Calculations on La4NaPd15 (R-3m) with r2SCAN yield a ρ_calc of 10.00 g cm⁻³, an energy relative to competing phases of 31 meV/atom, a crystal binding energy relative to isolated atoms of 4.58 eV per atom and a Fermi-level density of states of 0.30 per eV per atom.
Calculations on AcGeNi (P4/nmm) with PBEsol yield a ρ_calc of 9.11 g cm⁻³ and a Fermi-level density of states of 0.74 per eV per atom.
Calculations on Ba9Sc2Hf6O23F2 (I4/mmm) with r2SCAN yield a ρ_calc of 7.40 g cm⁻³, an energy relative to competing phases of 0 meV/atom and a crystal binding energy relative to isolated atoms of 6.79 eV per atom.
With r2SCAN, we obtain for BPd39Sc7SiSn8 (Imm2) a ρ_calc of 9.51 g cm⁻³, an energy relative to competing phases of 72 meV/atom, a crystal binding energy relative to isolated atoms of 4.66 eV per atom and a Fermi-level density of states of 0.17 per eV per atom.
Calculations on ErGe2Rh3 (Imma) with r2SCAN yield a ρ_calc of 10.39 g cm⁻³, an energy relative to competing phases of 18 meV/atom and a Fermi-level density of states of 0.13 per eV per atom.
Calculations on La2Ni2In (Cmmm) with PBEsol yield a ρ_calc of 7.65 g cm⁻³, an energy relative to competing phases of -12 meV/atom and a Fermi-level density of states of 0.71 per eV per atom.
Calculations on AlGeLaO6Sr (P4/nmm) with r2SCAN yield a ρ_calc of 6.38 g cm⁻³, an energy relative to competing phases of 18 meV/atom and a crystal binding energy relative to isolated atoms of 6.06 eV per atom.
With r2SCAN, we obtain for Cu5U (F-43m) a ρ_calc of 10.68 g cm⁻³, an energy relative to competing phases of 22 meV/atom, a crystal binding energy relative to isolated atoms of 4.13 eV per atom and a Fermi-level density of states of 0.63 per eV per atom. In the lab, it shows a density of 10.6 g/cm³.
Calculations on RhAsSe (Pna21) with r²SCAN+rVV10 yield a ρ_calc of 8.09 g cm⁻³, an energy relative to competing phases of 19 meV/atom and a crystal binding energy relative to isolated atoms of 4.52 eV per atom. When RhAsSe (pyrite-type derivative) is measured, the density is 8.16 g/cm³ (298 K, X-ray density).
With r²SCAN+rVV10, we obtain for In4PdRh3 (Im-3m) a ρ_calc of 11.01 g cm⁻³, an energy relative to competing phases of 18 meV/atom, a crystal binding energy relative to isolated atoms of 4.59 eV per atom and a Fermi-level density of states of 0.63 per eV per atom.
With r²SCAN+rVV10, we obtain for BiMgSbO6 (P42nm) a ρ_calc of 7.01 g cm⁻³, an energy relative to competing phases of 12 meV/atom and a crystal binding energy relative to isolated atoms of 4.40 eV per atom.
With PBEsol, we obtain for N4Ti5 (I4/m) a ρ_calc of 5.30 g cm⁻³, an energy relative to competing phases of 15 meV/atom and a Fermi-level density of states of 0.59 per eV per atom.
Calculations on Bi2Ge12Hf25O104Zr13 (I-4) with r2SCAN yield a ρ_calc of 8.32 g cm⁻³, an energy relative to competing phases of 26 meV/atom and a crystal binding energy relative to isolated atoms of 6.93 eV per atom.
With r2SCAN, we obtain for FeMgN4Si2 (P2_1) a ρ_calc of 3.81 g cm⁻³, an energy relative to competing phases of 45 meV/atom and a crystal binding energy relative to isolated atoms of 5.40 eV per atom.
Calculations on KMg3SbTe2 (P6_3mc) with r2SCAN yield a ρ_calc of 3.50 g cm⁻³ and a crystal binding energy relative to isolated atoms of 2.79 eV per atom.
With r2SCAN, we obtain for Lu2MnMo2O12 (Pbcn) a ρ_calc of 4.03 g cm⁻³, an energy relative to competing phases of 74 meV/atom and a crystal binding energy relative to isolated atoms of 5.85 eV per atom.
With r2SCAN, we obtain for AgNaO6Ta2 (C2/m) a ρ_calc of 6.86 g cm⁻³, an energy relative to competing phases of 28 meV/atom and a crystal binding energy relative to isolated atoms of 6.23 eV per atom.
With r²SCAN+rVV10, we obtain for RbPt3In5Ga (Pmmn) a ρ_calc of 8.99 g cm⁻³, an energy relative to competing phases of 59 meV/atom, a crystal binding energy relative to isolated atoms of 4.02 eV per atom and a Fermi-level density of states of 0.37 per eV per atom.
Calculations on KSc3Te4 (R-3m) with r²SCAN+rVV10 yield a ρ_calc of 4.95 g cm⁻³, a crystal binding energy relative to isolated atoms of 4.37 eV per atom and a Fermi-level density of states of 0.363 per eV per atom.
Calculations on SSe2Ta7 (P4/nmm) with r²SCAN+rVV10 yield a ρ_calc of 13.28 g cm⁻³, an energy relative to competing phases of 21 meV/atom, a crystal binding energy relative to isolated atoms of 7.22 eV per atom and a Fermi-level density of states of 0.59 per eV per atom.
Calculations on As2CdSi (Pca2_1) with r2SCAN yield a ρ_calc of 5.04 g cm⁻³, an energy relative to competing phases of -45 meV/atom and a crystal binding energy relative to isolated atoms of 3.06 eV per atom. Measurements on As2CdSi (chalcopyrite, I-42d) find a density of 5.12 g/cm³ (X-ray density, X-ray diffraction).
Calculations on Hf3N4 (Pnma) with r2SCAN yield a ρ_calc of 12.19 g cm⁻³, an energy relative to competing phases of 78 meV/atom and a crystal binding energy relative to isolated atoms of 7.26 eV per atom. When Hf3N4 (cubic (c-Hf3N4), I-43d) is measured, the density is 13.06 g/cm³.
With r2SCAN, we obtain for Pd17Sr5Y2 (Cmm2) a ρ_calc of 8.64 g cm⁻³, an energy relative to competing phases of 58 meV/atom, a crystal binding energy relative to isolated atoms of 4.28 eV per atom and a Fermi-level density of states of 0.50 per eV per atom.
Calculations on NiSiZr (Pnma) with r2SCAN yield a ρ_calc of 6.64 g cm⁻³, an energy relative to competing phases of -37 meV/atom, a crystal binding energy relative to isolated atoms of 5.93 eV per atom and a Fermi-level density of states of 0.16 per eV per atom.
Calculations on Ru8PdPt (R3m) with r2SCAN yield a ρ_calc of 13.35 g cm⁻³, an energy relative to competing phases of 17 meV/atom, a crystal binding energy relative to isolated atoms of 6.01 eV per atom and a Fermi-level density of states of 0.95 per eV per atom.
Calculations on AlMn2O6 (Pbcn) with r2SCAN yield a ρ_calc of 4.81 g cm⁻³, an energy relative to competing phases of 85 meV/atom, a crystal binding energy relative to isolated atoms of 5.19 eV per atom and a Fermi-level density of states of 0.33 per eV per atom.
Calculations on AuLaRhSi (Cmcm) with PBEsol yield a ρ_calc of 9.84 g cm⁻³, an energy relative to competing phases of -25 meV/atom and a Fermi-level density of states of 0.67 per eV per atom.
Calculations on CaHfO6Te (P312) with r²SCAN+rVV10 yield a ρ_calc of 6.08 g cm⁻³, an energy relative to competing phases of 39 meV/atom and a crystal binding energy relative to isolated atoms of 5.76 eV per atom.
Calculations on Sr2BiScO6 (P21/c) with r2SCAN yield a ρ_calc of 6.31 g cm⁻³, an energy relative to competing phases of -57 meV/atom and a crystal binding energy relative to isolated atoms of 5.37 eV per atom.
Calculations on Al2FeOsTa2 (Cmcm) with r2SCAN yield a ρ_calc of 12.36 g cm⁻³, an energy relative to competing phases of 29 meV/atom, a crystal binding energy relative to isolated atoms of 6.39 eV per atom and a Fermi-level density of states of 0.47 per eV per atom.
With r2SCAN, we obtain for ZnIn6Al2SnN10 (P21) a ρ_calc of 6.34 g cm⁻³, an energy relative to competing phases of 16 meV/atom and a crystal binding energy relative to isolated atoms of 4.10 eV per atom.
With r2SCAN, we obtain for C2Pb3Zr4 (P-6m2) a ρ_calc of 9.27 g cm⁻³, an energy relative to competing phases of 50 meV/atom, a crystal binding energy relative to isolated atoms of 5.82 eV per atom and a Fermi-level density of states of 0.42 per eV per atom.